crystal	space group	system	method	remark	result
In2Bi2Te5	P-3m1	Zn substituting for In, 1 in 8	HSE06+D3(BJ)	doubtful	average DOS within approximately ±0.4 eV of the Fermi level 0.292 states/eV per atom
Hf4TiVN4	Cm	-	optB88-vdW	doubtful: it includes the strain energy of another functional's geometry	E_form -1.73 eV/atom
Pd5HgAs	P4/mmm, #123	Cu_Pd (12-fold site), 1-in-20 replacement	HISS	-	average DOS within approximately ±0.4 eV of the Fermi level 0.217 states/eV per atom
BiSbSeTe2	Cm, #8	freestanding sheet, number of layers: 2	rev-vdW-DF2	doubtful	VBM depth below vacuum 5.71 eV
clinopyroxene CaFeGe2O6	-	(001) face, 10.4 Å thick	HSE06	-	computed E_g 2.25 eV
spinel CdIn2O4	Fd-3m	neutral Zn interstitial, 28-atom cell, from the pure elements	optB86b-vdW	doubtful	ΔE_f 2.18 eV
Co2Pt2Ni5	C2/m, #12	-	r2SCAN	-	mean atomic volume 11.8 Å³ per atom
Nb3AlC	Cmcm	-	PBEsol	-	average DOS within approximately ±0.4 eV of the Fermi level 0.465 states/eV per atom